Calculated properties

## amorphous In-Ga-Zn oxide (In:Ga:Zn = 1:3:2), O atom (bonded to 2 Ga and 1 Zn; 3.31 Å from the defect) at an O vacancy with one H 2.1 Å away (charge -1; as H on metal; the missing O was bonded to 1 In, 1 Ga and 1 Zn; the metals nearest to the vacant site are Zn at 1.5 Å, Ga at 1.6 Å, In at 2.4 Å, Ga at 3.1 Å and Zn at 3.3 Å)
HSE06 on r2SCAN geometries results
remark: such values missed their lab check; a learned potential made the glass; the structure isn't a minimum in HSE06; metals trap two of the electrons, and in HSE06 such forms are almost never as stable as charge +1
C_Q (e²qQ/h) of ¹⁷O: 5.36 MHz

## MgO (Fm-3m), Cu on Mg's site, charge +1, spin 1, about Oh symmetry, nucleus: Cu with 6 O at 2.03 Å, part of the defect and with the most spin
PBEsol on HSE06 geometries results
remark: transition-metal guests' couplings missed their lab check; the orbital term is left out, and may be large
⁶³Cu anisotropic hyperfine constant b (A∥ = a + 2b): 0.00 MHz

## low-density a-InGaZnO₄ (ρ = 5.53 g/cm³), H atom (neighbours Ga at 1.64 Å (which has 3 O), In at 2.11 Å (5 O); nearest O at 2.73 and 2.76 Å) at an O vacancy holding two H (charge 0; as two H on metals; the missing O was bonded to 3 In and 1 Ga; nearest metals Ga at 1.9 Å, In at 2.3 Å, In at 2.4 Å, In at 2.8 Å and Zn at 3.3 Å)
HSE06 on r2SCAN geometries results
remark: such values missed their lab check, which had only other elements; a learned potential made the glass; includes a lasting rearrangement of the glass
C_Q(²H): 0.064 MHz
η (EFG): 0.31

## V-doped ZnO (P63mc, 2.78% of Zn sites substituted, 1.2×10²¹ cm⁻³), periodically repeated neutral dopants, lattice constants fixed at the undoped r2SCAN values, no SOC
LAK on r2SCAN geometries results
remark: not checked against measurements
calculated average energy above E_v of the dopant-induced gap band in the majority-spin channel: 1.28 eV
calculated lowest energy of the dopant-induced majority-spin band in the gap, referenced to the top of the valence band: 1.27 eV
calculated majority-spin in-gap impurity band maximum above the valence band edge: 1.30 eV
occupancy of the majority-spin in-gap impurity band: 100 %
degree of localisation on V of the majority-spin impurity band in the gap: 80 %
weight of the majority-spin in-gap impurity band on the neighbors of V: 13 %

## NbAl₃ (I4/mmm, tetragonal), Mn diffusion by exchange with a vacancy, occupying the Al lattice site, associated with a missing Al atom
RPBE on r2SCAN geometries results
remark: not checked against measurements
binding energy of the solute–vacancy pair (positive values mean binding): -0.08 eV

## Si–N bond cleavage by aqueous OH⁻ in the silicon nitride cluster model Si(NH₂)₃-NH₂, plus 2 explicit H2O, etchant conc. 1 M, proceeding associatively
PBE0-D3(BJ)/SMD//B3LYP-D4 results
remark: this method missed its lab check
free energy of the pre-reaction complex with respect to the isolated reactants at 25 °C: 22.8 kJ mol⁻¹
G_rel of the Si–O bond-forming, H-transfer transition state TS1 (25 °C, zero at separated reactants): 74.8 kJ mol⁻¹
G(first intermediate, adduct) − G(separated reactants) at 25 °C: 42.5 kJ mol⁻¹
Gibbs energy ΔG of the 2nd intermediate (addition complex) relative to the infinitely separated reactants at 25 °C: 28.5 kJ mol⁻¹
ΔG‡ for Si-N bond cleavage via TS3 measured from the separated reactants at 25 °C: 36.6 kJ mol⁻¹
ΔG of the product complex vs. separated reactants (25 °C): -30.5 kJ mol⁻¹

## CH₃CH₂OH on ruthenium(0001) with a chd precoverage of 1.9 per nm², 1.59 nm² cell, chd: 1,3-cyclohexadiene
r2SCAN+rVV10//rev-vdW-DF2 results
remark: the same calculation in rev-vdW-DF2 missed its lab check on clean surfaces; the clean surface's cell may differ in width
change in adsorption energy relative to the clean surface (positive = weaker binding): 0.34 eV

## PH adsorbed on Al-terminated Ni2Al3(10-11)
RPBE//rev-vdW-DF2 results
remark: the same calculation in rev-vdW-DF2 missed its lab check
formation energy ΔE_f with respect to gaseous PH₃ and H₂: -1.19 eV

## α-AlF3(01-12) at its sixfold site, reaction Al(acac)2* + F* + Sn(acac)2(g) → Al(acac)3* + SnF(acac)(g) at a top Al atom (originally bonded to 6 F), 1.92 nm² cell
ωB97M-V//r2SCAN+rVV10 results
remark: not checked against measurements; a state may be metastable; crowded by its periodic images
reaction energy of ligand uptake: 0.64 eV

## product complex of the gas-phase protolysis Ru(Me-amd)2(CO)2 + HCOOH → Ru(Me-amd)(HCOO)(CO)2 + HMe-amd, singlet; HMe-amd: N,N'-dimethylacetamidine, Me-amd: N,N'-dimethylacetamidinate
PBE0-D3(BJ)//ωB97X-D3(BJ) results
remark: not checked against measurements
H − H(separated reactants) at 298 K: -100.2 kJ mol⁻¹

## Si0.5Ge0.5(100)-(2×1), with one H on each dimer atom, then modified (added O: 13.1 per nm²), recoil ejection of OH from the surface, kick along the outward normal to the group OH as a whole, which has 1 O-Si bond to the surface and whose O lies 0.26 Å below the highest atom, 1.22 nm² cell at 0 K, one trajectory after a recoil of 7.268 eV
r2SCAN molecular dynamics results
height gain of the OH after 6.23 fs: 0.53 angstrom
height gain of the OH after 13.83 fs: 1.05 angstrom
height gain of the OH after 22.8 fs: 1.52 angstrom
height gain of the OH after 34.8 fs: 2.01 angstrom
height gain of the OH after 49.8 fs: 2.52 angstrom
height gain of the OH after 66.3 fs: 3.04 angstrom

## interstitially incorporated N₂ molecule in amorphous gallium-zinc oxide (Ga:Zn molar ratio of 2:1), void-adjacent site average
r2SCAN + transition-state theory results
remark: a learned potential made the glass; not checked against measurements; a lower hop is often missed; one hop doesn't show how mobile it is
log10 of the lowest-barrier hop rate per second for N₂ migration, charge 0, at 100 °C: -6.0
log10 of the lowest-barrier hop rate per second for N₂ migration, charge 0, at 250 °C: -0.8
log10 of the lowest-barrier hop rate per second for N₂ migration, charge 0, at 400 °C: 2.1

## a-In-Ga-O (cation ratio In:Ga = 1:5), O atom (bonded to 3 Ga; 3.60 Å from the defect) at an O vacancy holding one H (charge +1; as H on metal; the missing O was bonded to 1 In and 2 Ga; nearest metals Ga at 1.7 Å, Ga at 1.8 Å, In at 2.6 Å, Ga at 3.3 Å and In at 3.7 Å)
HSE06 on r2SCAN geometries results
remark: such values missed their lab check; a learned potential made the glass
C_Q (e²qQ/h) of ¹⁷O: 5.68 MHz

## m-HfO₂(001), bare and reconstructed, then with O replaced by 2 F at 8.5 per nm², recoil ejection of HfF5 from the surface, one trajectory at a recoil energy of 9.425 eV, collective outward-normal kick to HfF₅ including bridging ligands, 1 Hf-O, 1 Hf-F and 5 F-Hf surface bonds, Hf 1.57 Å below the highest atom, 1.06 nm² cell, 0 K, departing species defined as the kicked atoms and any ligands hanging on them, excluding any that split off
r2SCAN molecular dynamics results
remark: may be off, as the trajectory didn't conserve energy well
rise of the departing fragment at 23.04 fs: 0.56 angstrom
rise of the departing fragment at 47.04 fs: 1.05 angstrom
rise of the departing fragment at 77.04 fs: 1.54 angstrom
rise of the departing fragment at 112.64 fs: 2.00 angstrom
rise of the departing fragment at 169.64 fs: 2.51 angstrom
rise of the departing fragment at 253.64 fs: 3.01 angstrom

## alpha-quartz SiO2 (P3221), Al on Si's site next to interstitial Cu, charge 0
r2SCAN results
QTAIM charge of a single Si atom 4.0 Å away from the defect centre: 3.25 e
QTAIM charge of a single Si atom 4.1 Å away from the defect centre: 3.25 e

## elementary step CH₃CCH* → CH₃CC* + H* on NiAl(110) (Al/Ni termination, Al(CH₃) precoverage 5.3 nm⁻²), 0.94 nm² surface supercell
rev-vdW-DF2 results
remark: the layer rearranges into a higher form than its reference, and a lower one may exist
C-H separation at the saddle point for the dissociating bond: 1.56 angstrom
transition-state imaginary-mode wavenumber with immobile slab atoms, sign dropped: 813 1/cm
transition-state net Bader charge of the adsorbate: -0.91 e
ΔZPE‡ (forward): -0.18 eV